First-principles data

Q: What does mBEEF give for ordered Sn₀.₇₅Si₀.₇₅Ge₀.₅C (space group P3m1) (at 4 gigapascals)?
A: The density of electronic states g(E) within roughly 0.4 eV on either side of the Fermi level is 0.125 states/eV per atom.